First-principles data

DFT (PBEsol) predicts that SnGe in F-43m (remark: doubtful) has a density of states N(E) averaged over approximately E_F ± 0.2 eV of 0.043 states/eV per atom.
PBE+D3(BJ) predicts that Cd_{In} (site 1 of 3) in ordered In0.75Ga0.25S in #156 (1/12 substitution) (remark: doubtful: the moment doesn't fit the electron count, so bands are partly filled on this k-mesh) has a total spin moment m_s of the cell of 0.555 μ_B and a largest on-site spin moment of 0.033 μ_B.